First-principles data

| crystal | space group | theory | result |
|---|---|---|---|
| SrPt3Si | C2/m | DFT-r2SCAN | mean Bader basin volume (Sr) 16.8 Å³; mean Bader basin volume (Pt) 22.0 Å³; mean Bader basin volume (Si) 9.2 Å³ |
| La2Cu3Ga2 intermetallic | C2/m | DFT-r2SCAN | mean Bader basin volume (La) 23.9 Å³; mean Bader basin volume (Cu) 17.9 Å³; mean Bader basin volume (Ga) 22.6 Å³ |
| IrGe (iridium germanide) | P6_3/mmc | DFT-r2SCAN | mean Bader basin volume (Ir) 19.1 Å³; mean Bader basin volume (Ge) 13.2 Å³ |
| C15 TaCr2 | - | DFT-r2SCAN | mean Bader basin volume (Ta) 15.3 Å³; mean Bader basin volume (Cr) 12.8 Å³ |
| Au7Ga5 intermetallic | P-1 | DFT-r2SCAN | mean Bader basin volume (Au) 20.5 Å³; mean Bader basin volume (Ga) 13.7 Å³ |
| TlCu2Br8 (thallium copper bromide) | P-1 | r2SCAN+rVV10 | mean Bader basin volume (Tl) 19.8 Å³; mean Bader basin volume (Cu) 12.9 Å³; mean Bader basin volume (Br) 33.6 Å³ |
| La2Cu4ZnSi3 (lanthanum copper zinc silicide) | P-4m2 | DFT-r2SCAN | mean Bader basin volume (La) 20.8 Å³; mean Bader basin volume (Cu) 15.1 Å³; mean Bader basin volume (Zn) 15.1 Å³; mean Bader basin volume (Si) 18.5 Å³ |
| As1 Cs1 O4 Tl2 | Imm2 | DFT-r2SCAN | mean Bader basin volume (Cs) 35.0 Å³; mean Bader basin volume (Tl) 30.7 Å³; mean Bader basin volume (As) 8.2 Å³; mean Bader basin volume (O) 16.9 Å³ |
| Sr3AuSi2 | Pnma | DFT-r2SCAN | mean Bader basin volume (Sr) 22.3 Å³; mean Bader basin volume (Au) 31.0 Å³; mean Bader basin volume (Si) 40.0 Å³ |
| Sc2GaGe (scandium gallium germanide) | Amm2 | DFT-r2SCAN | mean Bader basin volume (Sc) 12.4 Å³; mean Bader basin volume (Ga) 25.4 Å³; mean Bader basin volume (Ge) 27.6 Å³ |
| Eu2Ni2Al3 | C2/m | DFT-r2SCAN | mean Bader basin volume (Eu) 21.3 Å³; mean Bader basin volume (Ni) 24.6 Å³; mean Bader basin volume (Al) 14.6 Å³ |
| Ba1 I1 P1 Sr1 | R3m | r2SCAN+rVV10 | mean Bader basin volume (Ba) 29.7 Å³; mean Bader basin volume (Sr) 21.1 Å³; mean Bader basin volume (P) 43.6 Å³; mean Bader basin volume (I) 53.2 Å³ |
| C3 Ge3 Sc4 W2 | C2/c | DFT-r2SCAN | mean Bader basin volume (Sc) 10.2 Å³; mean Bader basin volume (W) 15.0 Å³; mean Bader basin volume (Ge) 22.8 Å³; mean Bader basin volume (C) 13.3 Å³ |
| Cr1 O4 S1 | Cmcm | r2SCAN+U | mean Bader basin volume (Cr) 10.4 Å³; mean Bader basin volume (S) 3.5 Å³; mean Bader basin volume (O) 14.5 Å³ |
| Y3Co4 | Immm | DFT-r2SCAN | mean Bader basin volume (Y) 16.8 Å³; mean Bader basin volume (Co) 21.3 Å³ |
| Au1 O6 P2 | C2/c | DFT-r2SCAN | mean Bader basin volume (Au) 24.1 Å³; mean Bader basin volume (P) 3.0 Å³; mean Bader basin volume (O) 16.2 Å³ |
| Y2AgS (yttrium silver sulfide) | Cmcm | DFT-r2SCAN | mean Bader basin volume (Y) 16.8 Å³; mean Bader basin volume (Ag) 30.7 Å³; mean Bader basin volume (S) 28.1 Å³ |
| C6 Cr1 K3 N6 | P2_1/c | DFT-r2SCAN | mean Bader basin volume (K) 21.4 Å³; mean Bader basin volume (Cr) 8.3 Å³; mean Bader basin volume (C) 13.1 Å³; mean Bader basin volume (N) 24.0 Å³ |
| YPd2Cu3 | P6/mmm | DFT-r2SCAN | mean Bader basin volume (Y) 15.3 Å³; mean Bader basin volume (Pd) 18.0 Å³; mean Bader basin volume (Cu) 14.4 Å³ |
| Sr3Ir4Al4 intermetallic | I-43m | DFT-r2SCAN | mean Bader basin volume (Sr) 19.1 Å³; mean Bader basin volume (Ir) 34.0 Å³; mean Bader basin volume (Al) 10.1 Å³ |
| Hf3Co4P4 (hafnium cobalt phosphide) | Immm | DFT-r2SCAN | mean Bader basin volume (Hf) 12.1 Å³; mean Bader basin volume (Co) 10.9 Å³; mean Bader basin volume (P) 15.8 Å³ |
| MgMn3C (magnesium manganese carbide) | P4mm | DFT-r2SCAN | mean Bader basin volume (Mg) 6.1 Å³; mean Bader basin volume (Mn) 16.3 Å³; mean Bader basin volume (C) 11.9 Å³ |
| La2Pd2Te (lanthanum palladium telluride) | P4/mbm | r2SCAN+rVV10 | mean Bader basin volume (La) 21.8 Å³; mean Bader basin volume (Pd) 23.4 Å³; mean Bader basin volume (Te) 32.7 Å³ |
| Sr2CaAs2 (strontium calcium arsenide) | Ibam | r2SCAN+rVV10 | mean Bader basin volume (Sr) 22.4 Å³; mean Bader basin volume (Ca) 15.5 Å³; mean Bader basin volume (As) 49.3 Å³ |
| La5Ni2Si | I4/mcm | DFT-r2SCAN | mean Bader basin volume (La) 26.0 Å³; mean Bader basin volume (Ni) 23.6 Å³; mean Bader basin volume (Si) 33.9 Å³ |
| URu2Al10 | Cmcm | DFT-r2SCAN | mean Bader basin volume (U) 22.2 Å³; mean Bader basin volume (Ru) 36.0 Å³; mean Bader basin volume (Al) 11.5 Å³ |
| CaMg4Si2 (calcium magnesium silicide) | P4_2/mnm | DFT-r2SCAN | mean Bader basin volume (Ca) 15.7 Å³; mean Bader basin volume (Mg) 8.3 Å³; mean Bader basin volume (Si) 47.6 Å³ |
| RbTl(SH)2 | I4/m | DFT-r2SCAN | mean Bader basin volume (Rb) 26.6 Å³; mean Bader basin volume (Tl) 32.2 Å³; mean Bader basin volume (H) 6.5 Å³; mean Bader basin volume (S) 31.0 Å³ |
| O6 Sb2 W1 | Aea2 | DFT-r2SCAN | mean Bader basin volume (W) 8.9 Å³; mean Bader basin volume (Sb) 19.1 Å³; mean Bader basin volume (O) 13.5 Å³ |
| NaMgCrF6 | P-31c | r2SCAN+U | mean Bader basin volume (Na) 8.4 Å³; mean Bader basin volume (Mg) 4.5 Å³; mean Bader basin volume (Cr) 7.5 Å³; mean Bader basin volume (F) 15.2 Å³ |
| BaCa2Ge4 (barium calcium germanide) | Immm | DFT-r2SCAN | mean Bader basin volume (Ba) 27.1 Å³; mean Bader basin volume (Ca) 15.5 Å³; mean Bader basin volume (Ge) 31.2 Å³ |
| O12 P2 S1 Zr2 | Pc | DFT-r2SCAN | mean Bader basin volume (Zr) 10.1 Å³; mean Bader basin volume (P) 2.8 Å³; mean Bader basin volume (S) 3.4 Å³; mean Bader basin volume (O) 17.3 Å³ |